With hybrid DFT (HSE06), we obtain for a defect pair of a tantalum dopant on a hafnium site and an aluminum dopant on a hafnium site (Ta_Hf–Al_Hf) in ferroelectric orthorhombic HfO2 (charge -1, spin 1/2, about C1 symmetry, nucleus: Al with 6 O at 1.89 to 2.10 Å, part of the defect, 3.73 Å from the atom with the most spin) (remark: the electron may be partly the host's own; the isotropic part lacks core polarization) an isotropic ²⁷Al HFCC of 0.14 MHz and an axial part b of the aluminum-27 hyperfine interaction (A∥ = A_iso + 2b) of 0.38 MHz.
Calculations on a cobalt dopant on an aluminum site (Co_Al) in α-Al2O3 (charge +1, spin 1/2, about C3 symmetry, nucleus: Al with 6 O at 1.83 to 2.01 Å, 2.64 Å from the atom with the most spin) with hybrid DFT (HSE06) (remark: the isotropic part lacks core polarization) yield an isotropic ²⁷Al HFCC of 7.50 MHz and an axial part b of the aluminum-27 hyperfine interaction (A∥ = A_iso + 2b) of 1.56 MHz.